Computed values

| crystal | functional | remark | minimum energy thermochemically required for the reaction at 0 K [eV] |
|---|---|---|---|
| fragmentation of an isolated Ta(CF3)Cl4 molecule into TaCl4⁻ and CF3 upon electron attachment | r2SCAN-D4//ωB97X-D3(BJ) | not checked against measurements; a ground state's spin is unsure | 0.41 |